Simulation summary

[PBEsol] Ag7AuCuSn2 (Cm): theoretical band gap = 0.00 eV